DFT results

Q: What does r2SCANh give for Ba4HgSn11O16 (space group Pm)?
A: The volume is 19.8 Å³/atom.

Q: What does r2SCAN+rVV10 give for Ga15PdGe4Sb8Te4 (space group Cm)?
A: The volume is 27.1 Å³/atom.